Computed values

compound & symmetry & case & method & remark & result \\
\hline
diamond (carbon) & - & Sn_C–Be_C complex, charge +1, spin 1/2, about Cs symmetry, nucleus: C with 4 C at 1.53 to 1.55 Å, 2.36 Å from the atom with the most spin, mean of 2 alike & PBEsol on HSE06 geometries & - & ¹³C isotropic hyperfine parameter a_iso 6.43 MHz; dipolar ¹³C hyperfine coupling constant T (A∥ = a_iso + 2T) 2.34 MHz; net unpaired spin inside the atomic Voronoi polyhedron 0.016 electrons \\
4H-SiC & P63mc & Pt on Si's site, 4H polytype, charge 0, spin 1, on the hexagonal site of Si, about Cs symmetry, nucleus: C with 3 Si at 1.85 to 1.86 Å and 1 Pt at 2.09 Å, 2.09 Å from the atom with the most spin & r2SCAN on HSE06 geometries & the ground state is unsure; in a test radical the isotropic part was over 25% off the all-electron value & ¹³C isotropic hyperfine parameter a_iso 31.1 MHz; dipolar ¹³C hyperfine coupling constant T (A∥ = a_iso + 2T) 10.9 MHz \\